Simulation summary

Calculations on Mg4Sn3GeAs8 in P1 ([001] axis strained uniaxially by +1%) with GGA-PBEsol yield a volume of 27 Å³/atom.

Calculations on In4Ga3AlAs8 in P-4m2 ([110] axis strained uniaxially by +1.5%) with HSE yield a volume of 26 Å³/atom.

With r²SCAN, we obtain for Sn7Ge2Si5 in R3m a volume of 28 Å³/atom.

Calculations on NaSrHgBi in F-43m with r²SCAN yield a volume of 31 Å³/atom.